Computed values

[HSEsol+SOC] ScTa5 intermetallic (Cmmm, orthorhombic), at 1 GPa: calculated electronic band gap = 0.0 eV
[DFT-PBEsol] Ba2CrNbO6 (Fm-3m), +0.8% uniaxial strain along [111] (remark: not the ground state): calculated electronic band gap = 0.6 eV
[LAK] SeO2Br2 (P4/mmm, tetragonal): calculated electronic band gap = 0.0 eV
[DFT-HSE06] TiNiCuAl intermetallic (P-3m1, trigonal), with the lattice vectors of HfNiCuAl: calculated electronic band gap = 0.0 eV